Calculated properties

- Bi15InV16O64 [I-4m2]: r2SCAN crystal density 6.21 g/cm3, energy above the convex hull of competing phases 8 meV per atom, E_coh per atom 5.17 eV per atom
- Na2ZnSiS4 [I-4]: r2SCAN crystal density 2.53 g/cm3, energy above the convex hull of competing phases 17 meV per atom, E_coh per atom 3.63 eV per atom
- CaRuO4 [Pbcn]: r2SCAN crystal density 4.32 g/cm3, energy above the convex hull of competing phases 3 meV per atom, E_coh per atom 5.11 eV per atom
- TaNiB2 [Pnma]: r2SCAN+rVV10 crystal density 11.52 g/cm3, energy above the convex hull of competing phases -50 meV per atom, E_coh per atom 7.15 eV per atom, N(EF) 0.20 per eV per atom; vs observed: TaNiB2 (phase not stated): density = 10.1 g/cm³